Simulation summary

* GaMg$_2$SbN$_4$ (#31), electrons as charge carriers: HSE06 + spin-orbit coupling S (300 K, doping 1e+18 cm⁻³) -298 μV K⁻¹, S (300 K, doping 1e+19 cm⁻³) -123 μV K⁻¹, S (300 K, doping 1e+20 cm⁻³) -32 μV K⁻¹
* SrSe$_2$ (#140): r2SCAN and r2SCAN+rVV10 ε$_s$ 10
* Ca$_3$SiO$_5$ (#186), electrons as charge carriers: r2SCAN + spin-orbit coupling maximum power factor divided by relaxation time at 300 K 2.9 ×10¹⁰ W/(m K² s), maximum power factor divided by relaxation time at 600 K 8.0 ×10¹⁰ W/(m K² s), maximum power factor divided by relaxation time at 900 K 14 ×10¹⁰ W/(m K² s)
* CaN2 (I4/mmm): r²SCAN rms thermal displacement of Ca atoms parallel to c at 298 K 0.095 Å, root mean square atomic displacement (Ca, ⊥ c, 298 K) 0.095 Å, rms thermal displacement of N atoms parallel to c at 298 K 0.100 Å, root mean square atomic displacement (N, ⊥ c, 298 K) 0.108 Å
* Ca$_3$C$_3$Se (#1), at 300 K: r²SCAN lattice thermal conductivity 2.9 W m-1 K-1, lattice contribution to thermal conductivity in the isotopically pure limit 2.9 W m-1 K-1, lattice thermal conductivity at a grain size of 100 nm 2.3 W m-1 K-1, phonon thermal diffusivity D$_{ph}$ 1.6 mm²/s, volumetric heat capacity at constant volume 1.81 MJ/(m³ K), anharmonic phonon linewidth as a percentage of phonon frequency (weighted by heat capacity) 3.0
* Cd$_2$OS (#122): r²SCAN ε$_∞$ 6.09, phonon contribution to the static permittivity 4.82, optical refractive index 2.47, optical birefringence 0.040, reflectance R (hν < E$_g$) 0.179, α$_{el}$ 12.2 Å³ per formula unit
* GaIn$_2$As$_3$ (#119), at 300 K: r2SCAN+rVV10 cubic anharmonic force as a percentage of the harmonic force at classical thermal displacements 17, percent 4-phonon contribution to τ⁻¹ of heat-carrying phonons 17, 100 × κ$_C$/(κ$_P$ + κ$_C$) 1
* fcc Ce: PBEsol + spin-orbit coupling Drude plasma energy 4.7 eV, root-mean-square Fermi velocity 0.32 ×10⁶ m/s, DOS at E$_F$ summed over both spin channels 1.95 per eV per atom, dimensionless electron–phonon coupling (EPC) strength λ 0.28, transport EPC parameter 0.33, λ$_{tr}$-weighted median phonon energy 10 meV
* ZnBaO$_2$ (#63): r²SCAN (remark: without LO-TO splitting) highest phonon wavenumber at q = 0 (without LO–TO splitting) 645 1/cm
* shannonite (Pb$_2$O$_4$C), electrons as charge carriers: r2SCAN + spin-orbit coupling S (300 K, doping 1e+18 cm⁻³) -593 μV K⁻¹, S (300 K, doping 1e+19 cm⁻³) -396 μV K⁻¹, S (300 K, doping 1e+20 cm⁻³) -213 μV K⁻¹, S (300 K, doping 1e+21 cm⁻³) -79 μV K⁻¹
* Rh$_2$LaP$_2$ (#129): r²SCAN Rh–P nearest-neighbor distance 2.35 Å, La–P nearest-neighbor distance 3.13 Å
* beta-HgB$_4$O$_7$: r²SCAN frequency of the strongest Raman-active phonon 57 1/cm, integrated intensity of the strongest Raman line as a percentage of the total 13, absolute Raman scattering efficiency of the strongest line 130 ×10⁻⁹ per cm per sr, Raman scattering efficiency integrated over the whole spectrum 990 ×10⁻⁹ per cm per sr, Tr(ε$_∞$)/3 3.98